First-principles data

NbZr3N4 (Cmmm), +6.75% shear strain between [001] and [100] by WC → density of states within about 0.2 eV of the Fermi level 0.396 states/eV per atom
PdSn4 (Ccce) by DFT (LDA) → density of states within about 0.2 eV of the Fermi level 0.380 states/eV per atom
PbSi4Ge5 (I-4m2) by PBEsol+SOC → density of states within about 0.2 eV of the Fermi level 0.071 states/eV per atom
Sn5Ge4Si (Cm), +3% uniaxial strain along [010] by revTPSS → density of states within about 0.2 eV of the Fermi level 0.089 states/eV per atom, energy relative to the unstrained cell 5.597 meV/atom, uniaxial stress, positive in tension 2.067 GPa
Ge2SbTe5V (P3m1, No. 156) by DFT-r2SCAN → density of states within about 0.2 eV of the Fermi level 0.391 states/eV per atom, spin polarisation near the Fermi level 83.84 %, largest spin moment on one atom 2.216 μB
α-Zr (P63/mmc, No. 194), uniaxial [0001] strain of -0.5% by revPBE → density of states within about 0.2 eV of the Fermi level 1.008 states/eV per atom, mean Fermi velocity 2.912 10⁵ m/s
BeAl (P-6m2) by DFT (LDA) → density of states within about 0.2 eV of the Fermi level 0.391 states/eV per atom, mean Fermi velocity 11.29 10⁵ m/s
ordered PtSi0.25Ge0.75 (Pm, No. 6), (001)-plane biaxial strain: +1% by DFT-PBEsol → density of states within about 0.2 eV of the Fermi level 0.246 states/eV per atom, energy relative to the unstrained cell 2.265 meV/atom, mean in-plane stress, positive in tension 2.328 GPa
GeNbSiTi (Pmmm, No. 47), uniaxial [001] strain of +1% by DFT-PBE → density of states within about 0.2 eV of the Fermi level 0.549 states/eV per atom
AlAsAu3Cd3 (Pmm2, No. 25) by DFT-PBEsol → density of states within about 0.2 eV of the Fermi level 0.289 states/eV per atom
C3W4 (R-3m, No. 166) by DFT-PBE → density of states within about 0.2 eV of the Fermi level 0.506 states/eV per atom
MnFe3 (P4/mmm), +3% biaxial strain in the (100) plane, other dimensions held by optB88-vdW → density of states within about 0.2 eV of the Fermi level 1.028 states/eV per atom, mean Fermi velocity 2.551 10⁵ m/s, spin polarisation near the Fermi level 39.75 %, largest spin moment on one atom 2.339 μB
La2BiO2 (I4/mmm) by SCAN (remark: doubtful) → density of states within about 0.2 eV of the Fermi level 0.143 states/eV per atom
Ag2CuSn (Pmn21, No. 31) by DFT-PBE → density of states within about 0.2 eV of the Fermi level 0.274 states/eV per atom
ordered Sn0.3Ge0.7 (R3m, No. 160), (0001)-plane biaxial strain: +2.25% by r2SCAN+rVV10 → density of states within about 0.2 eV of the Fermi level 0.098 states/eV per atom
hcp Li (P63/mmc), -2% uniaxial strain along [11-20] by DFT-PBE → density of states within about 0.2 eV of the Fermi level 0.489 states/eV per atom, mean Fermi velocity 7.655 10⁵ m/s, energy relative to the unstrained cell 0.418 meV/atom, uniaxial stress, positive in tension -0.246 GPa
Hf2N5NbTi2 (Cm, No. 8), uniaxial [001] strain of +2% by WC → density of states within about 0.2 eV of the Fermi level 0.321 states/eV per atom
InN2Y (P4/mmm, No. 123) by DFT-PBE (remark: doubtful) → density of states within about 0.2 eV of the Fermi level 0.034 states/eV per atom
BiNbTe2 (P-3m1) by DFT-PBE → density of states within about 0.2 eV of the Fermi level 0.942 states/eV per atom, mean Fermi velocity 3.318 10⁵ m/s
AgBiIn (Imm2, No. 44), uniaxial [010] strain of +2% by PBE+D3(BJ) → density of states within about 0.2 eV of the Fermi level 0.425 states/eV per atom, mean Fermi velocity 9.334 10⁵ m/s, uniaxial stress, positive in tension 0.548 GPa
BaNbO6SrTi (P4mm, No. 99) by DFT-PBE → density of states within about 0.2 eV of the Fermi level 0.200 states/eV per atom
Fe3Co4 (R-3m), +1.6% uniaxial strain along [11-20] by optB88-vdW → density of states within about 0.2 eV of the Fermi level 1.583 states/eV per atom
NZr (F-43m, No. 216) by DFT-PBE → density of states within about 0.2 eV of the Fermi level 0.354 states/eV per atom, mean Fermi velocity 6.603 10⁵ m/s
CuMg (P4mm, No. 99) by PW91 (remark: doubtful) → density of states within about 0.2 eV of the Fermi level 0.329 states/eV per atom
N2VW (Pmm2, No. 25), under uniaxial strain of -2.4% in the [001] direction, other dimensions fixed by DFT-PBE → density of states within about 0.2 eV of the Fermi level 0.471 states/eV per atom, mean Fermi velocity 3.996 10⁵ m/s, energy relative to the unstrained cell 11.88 meV/atom, uniaxial stress, positive in tension -16.52 GPa
FFe2H (P-4m2, No. 115), at p = 6 GPa by DFT-PBE → density of states within about 0.2 eV of the Fermi level 0.688 states/eV per atom, mean Fermi velocity 2.477 10⁵ m/s, spin polarisation near the Fermi level -78.41 %
CoFeNi6 (P4/mmm, No. 123) by PW91 → density of states within about 0.2 eV of the Fermi level 1.244 states/eV per atom, spin polarisation near the Fermi level -75.79 %, largest spin moment on one atom 2.909 μB
CaMn2Te3 (P-3m1, No. 164) by DFT-PBEsol (remark: not the ground state) → density of states within about 0.2 eV of the Fermi level 0.442 states/eV per atom, spin polarisation near the Fermi level 17.46 %, largest spin moment on one atom 4.056 μB
θ-NTa (P-6m2, No. 187), uniaxial [0001] strain of +3.6% by DFT-PBEsol → density of states within about 0.2 eV of the Fermi level 0.034 states/eV per atom, energy relative to the unstrained cell 32.05 meV/atom, uniaxial stress, positive in tension 26.42 GPa
AlGeLa (I41md, No. 109), under uniaxial strain of +1.5% in the [110] direction, other dimensions fixed by DFT-PBE → density of states within about 0.2 eV of the Fermi level 0.258 states/eV per atom, energy relative to the unstrained cell 2.227 meV/atom, uniaxial stress, positive in tension 1.940 GPa
C2InLa6Zn (P4/mmm, No. 123) by AM05 → density of states within about 0.2 eV of the Fermi level 1.007 states/eV per atom
TiTaC2 (R-3m) by revPBE → density of states within about 0.2 eV of the Fermi level 0.298 states/eV per atom, mean Fermi velocity 6.711 10⁵ m/s